## amorphous In-Zn oxide (In:Zn = 1:1), O vacancy (charge +1; the missing O was bonded to 1 In and 2 Zn; nearest metals Zn at 1.8 Å, In at 2.0 Å, Zn at 2.3 Å, Zn at 3.4 Å and Zn at 3.5 Å)
HSE06 on r2SCAN geometries results
remark: not checked against measurements; a learned potential made the glass; this form is never the stable one in HSE06
square root of the second central moment of the full EPR spectrum due to In, Ga and H hyperfine interactions: 355.8 mT
rms width of the whole ESR spectrum from In, Ga and H hyperfine coupling with the dominant nucleus omitted: 3.7 mT
fractional spin participation ratio in a supercell of approximately 160 atoms: 0.041

## amorphous InGaZnO4 of low density (5.24 g/cm³), Ga atom (neighbours O at 1.84, 1.88 and 1.91 Å; nearest metal Zn at 2.68 Å; 1.57 Å from the defect) with the most spin in its sphere at an O vacancy (charge +1; the missing O was bonded to 1 In, 1 Ga and 1 Zn; nearest metals Ga at 1.6 Å, Zn at 2.4 Å, In at 3.3 Å, Zn at 3.3 Å and Zn at 3.4 Å)
r2SCAN results
remark: a learned potential made the glass; this form is never the stable one in HSE06
s-channel spin population in the atom's projector augmented-wave sphere: 0.128 electrons
p-orbital spin population in the atom's PAW sphere: 0.112 electrons
d-orbital spin population in the atom's PAW sphere: 0.007 electrons

## an interstitial O2 molecule in amorphous In-Zn oxide (In:Zn = 2:1), at a site beside a void where it rests at charge 0 as a triplet O2 molecule, with O bonded to Zn at 2.18 Å, In at 2.62 Å, and O bonded to In at 2.59 Å, Fermi level at the conduction band minimum, against O2 gas
HISS results
remark: a learned potential made the glass; not checked against measurements, and a related check on crystals missed; without dispersion; one site in one model
energy required to form the defect in charge state 0: 2.07 eV
energy required to form the defect in charge state -2: 0.07 eV

## a-SiO2 with a surface OH coverage of 4.1 per nm², reaction O-H* + SiCl4 → O-SiCl3* + HCl, 1.45 nm² supercell
ωB97M-V//r2SCAN+rVV10 results
remark: r2SCAN+rVV10 missed its lab check on barriers; one patch of a glass that a learned potential made; the adsorbed and transition states count from slightly different forms of the surface; the slab has a lower form
reaction barrier from the adsorbed state: 1.17 eV

## Mo(110), with half a layer of O in threefold hollows (2×1), F atom (in F3S; bonded to S; F-S 1.63 Å) of reacted SF6 (split into F3S (on O) and 3 × F (on Mo)), coverage 0.89 per nm²
r2SCAN ΔSCF on r2SCAN+rVV10 geometries results
remark: not checked against measurements; other products may be lower
F 1s binding energy shift relative to F bonded to S in gas-phase SF6 (work function of the adsorbate-free surface added): -3.48 eV
initial-state part of BE(F 1s) + Φ(adsorbate-free surface) − BE(1s of S-bonded F in SF6 gas): -0.37 eV
F 1s final-state shift (screening part only) vs. S-bonded F in SF6(g), after adding the adsorbate-free surface work function: -3.11 eV

## beta-Ga2O3 (C2/m), Al on Ga's site, tetrahedral Ga site, neutral, averaged over directions
r2SCAN + T-matrix and Boltzmann transport results
remark: this method missed its lab check
300 K lattice thermal conductivity at a defect density of 1E17 cm-3: 18.7 W/m-K
κ_ph (T = 300 K, n_def = 1 × 10¹⁸ cm⁻³): 18.7 W/m-K
lattice thermal conductivity κ_l (300 K, 1e19 defects/cm³): 18.6 W/m-K
phonon thermal conductivity at 300 K and a defect density of 1 × 10²⁰ cm⁻³: 17.9 W/m-K
κ_lat(300 K) at a defect concentration of 1×10²¹ cm⁻³: 14.2 W/m-K

## antipolar Pbca-ZrO2 with 37.5% of the host cations replaced by titanium, zero pressure, one Zr20Ti12O64 SQS
HSE06 on r2SCAN+rVV10 geometries results
remark: not checked against measurements
total energy relative to monoclinic: 107.1 meV per formula unit

## CH4 on clean Pt(111), adsorbed as the whole molecule, 0.94 per square nanometre
r2SCAN+rVV10 results
surface deformation energy: 0.00 eV
molecular deformation energy on adsorption: 0.00 eV
interaction energy of the strained adsorbate and surface in the distortion/interaction analysis: -0.21 eV
dispersion component of the adsorption energy from the nonlocal correlation functional: -0.14 eV
zero-point vibrational energy difference upon adsorption: 0.01 eV
ω_max of the adsorbate (harmonic): 3129 cm-1

## YAG (Y3Al5O12) (Ia-3d), interstitial Cu
r2SCAN with HSE06 band edges results
remark: a lower state may be missing; less sure for a partly filled d or f shell; the host's gap may be too narrow
charge-state transition level (2+/+) referenced to the VBM: 2.00 eV
charge-state transition level (2+/+) under the CBM: 4.25 eV

## Cl-terminated Si(110), reaction SiH2(g) + Cl* → SiH2Cl* (insertion in a surface bond) at a surface Si atom, 1.25 nm² surface cell
r2SCAN+rVV10 results
remark: not checked against measurements; a structure isn't fully relaxed; includes the strain of a crowded layer
adsorption energy prior to reaction, negative for binding: -0.47 eV
ΔE_rxn from the separated reactants to the product: -2.75 eV

## gas-phase reaction CH3N(CH3)CHO → CH3N(CH3)CO + H
CCSD(T)//PBE0-D3(BJ) results
remark: not checked against measurements
298 K enthalpy of reaction: 394.2 kJ mol⁻¹

## single Rh atom on freestanding pristine monolayer TaS2 in the 1H phase
r2SCAN+rVV10 on rev-vdW-DF2 geometries results
remark: this method missed its lab check; noisy, as this method makes the sheet falsely magnetic
binding energy at the global-minimum site with respect to the free atom, positive if bound: 4.44 eV
energy at the penetration transition state, referenced to the free atom: -1.54 eV

## Al5W intermetallic (P6322), single Al self-diffusion hop by the vacancy mechanism, 2.74 Å hop from the 2d to the 6g Al sublattice, along (0, -0.33, 0.25) in crystal coordinates
r2SCAN + a wind-force scattering model results
remark: this method missed its lab check; the calculated sign isn't robust; its sign is often wrong in transition metals
wind effective valence times resistivity, K, with the current parallel to the atomic jump (negative sign for a wind force along the electron flow): 1 uOhm cm
electron-wind coefficient K = Z*_wind ρ for current along c (negative for a push along the electron flow): 10 uOhm cm
electron-wind parameter K, effective wind charge number multiplied by resistivity, current in the basal plane perpendicular to c (negative sign: push along the electron flow): -14 uOhm cm

## dissociation of adsorbed CH2NH into adsorbed CH2 and NH on the Si-terminated TaSi2(10-12) surface
rev-vdW-DF2 results
remark: this method missed its lab check; the surface itself rearranges
E_a from the adsorbed reactant: 0.97 eV
TS energy vs. gas-phase reactant: -1.08 eV

## In–O bond cleavage in In(OH)F(H2O)-OIn(OH)2(H2O) (a cluster model of In2O3) by H2O2 in aqueous solution with the reagent's O–O bond left intact, explicit solvation by 3 further H2O, 1 mol dm⁻³ etchant, mechanism in which the metal first coordinates the new ligand
ωB97M-V/SMD//B3LYP-D4 results
remark: this method missed its lab check; the change with temperature is unreliable; the metal has fewer neighbors than in many solids, so may react far more easily than its film; the metal may hold too few waters; ωB97M-V's barriers on metals are below measured ones; forms with a further bridge, which can be much lower, were left out
activation free energy at 80 °C (largest rise from the reactants or any earlier minimum): 54.0 kJ mol⁻¹
log10 k (Eyring, per bond, k in s⁻¹, 80 °C, 1 M etchant): 4.9

## pristine Cu(111), ordered monolayer of the phosphonic acid C10H6F17O3P (R-PO(OH)2 → RPO3* + H2, R = 1H,1H,2H,2H-perfluorodecyl)
BEEF-vdW on rev-vdW-DF2 geometries results
remark: not checked against measurements; a small difference, which magnifies errors
incremental reaction energy per added molecule (2.60 → 3.04 nm⁻², negative if exothermic): -1.8 eV
incremental reaction energy per added molecule (3.04 → 3.64 nm⁻², negative if exothermic): -1.1 eV

## molybdenite (MoS2) (P63/mmc), interstitial Mg
DD-RSH-CAM results
remark: a further charge may be stable; a lower state may be missing; this method missed its lab check
q_max (stable charge states): 2 e
lower limit of the stable charge states: 0.00 e

## amorphous oxide with a metal composition of In:Ga:Zn = 1:3:2, Zn atom (neighbours O at 1.91, 1.97, 2.00 and 2.31 Å; nearest metal Ga at 2.82 Å; 2.06 Å from the defect) at an O vacancy (charge +1; the missing O was bonded to 2 Ga and 1 Zn; nearest metals Ga at 1.8 Å, Ga at 1.8 Å, Zn at 2.1 Å, Ga at 2.9 Å and Zn at 3.5 Å)
HSE06 on r2SCAN geometries results
remark: a learned potential made the glass; this form is never the stable one in HSE06
s-channel spin population in the atom's projector augmented-wave sphere: -0.001 electrons
p-orbital spin population in the atom's PAW sphere: 0.011 electrons
d-orbital spin population in the atom's PAW sphere: 0.012 electrons

## a-HfO2 with a surface OH coverage of 6.7 per nm², reaction O-H* + Hf(NMe2)4 → O-Hf(NMe2)3* + HNMe2 (Hf(NMe2)4 = tetrakis(dimethylamido)hafnium) at a full inhibitor layer of 3-hexyne (bound by hexyne + H* → C6H11*; 2.5 per nm²), less one molecule per cell,, 1.19 nm² supercell
r2SCAN+rVV10 results
remark: one patch of a glass that a learned potential made
reacting H···N separation at the transition state: 1.51 Å
reacting Hf···O separation at the transition state: 2.46 Å
reacting O···H separation at the transition state: 1.09 Å
reacting Hf···N separation at the transition state: 2.19 Å

## a free-standing (100) film of 4 cation layers cut from non-polar orthorhombic (Pbcn) Hf0.5Zr0.5O2, indexed on a 4.9 × 5.7 × 5.2 Å cell, Hf and Zr in alternate planes, bare
PBEsol on r2SCAN+rVV10 geometries results
remark: not checked against measurements
surface formation energy (mean of both faces): 1.86 J/m^2
excess energy over the monoclinic bulk crystal (space group P21/c): 1005.0 meV per cation
parent bulk phase energy with the monoclinic (P21/c) bulk set to zero: 146.2 meV per cation
size of the vacuum-level shift from one face to the other: 0.00 eV

## gaseous LaCl2Br, name: bromodichlorolanthanum
B2GP-PLYP-D3(BJ)//ωB97X-D3(BJ) results
remark: not checked against measurements
adiabatic IP: 9.75 eV
EA (vertical): 1.43 eV
adiabatic electron affinity (AEA): 1.51 eV
vertical electron detachment energy of the anion: 1.63 eV

## nickel silicide NiSi (Pnma), Zn diffusing by the vacancy mechanism, substitutional on the Si site, paired with a Si vacancy, b < a < c setting
r2SCAN results
remark: not checked against measurements; activation energies built on it missed their lab check
diffusion barrier along [010]: 1.33 eV
E_m (3D), upper bound: 1.53 eV
highest saddle-point energy for solute jumps, relative to the most stable solute–vacancy pair: 0.51 eV

## Ti(OMe)4 adsorbed on bare Co(0001), adsorbed as the whole molecule, 0.68 per square nanometre
r2SCAN+rVV10 results
sum of the net atomic Bader charges over the adsorbate: -0.45 e
adsorption-induced work function change: -1.05 eV
unsigned net spin moment of the adsorbate by Hirshfeld population analysis: 0.31 μ_B

## slab model of the orthorhombic Pbcn ZrO2 (010) surface (free-standing, 2 cation layers), hkl relative to a 5.0 Å × 5.6 Å × 5.2 Å cell, unpassivated
r2SCAN on r2SCAN+rVV10 geometries results
remark: not checked against measurements
parent bulk phase energy with the monoclinic (P21/c) bulk set to zero: 125.9 meV per cation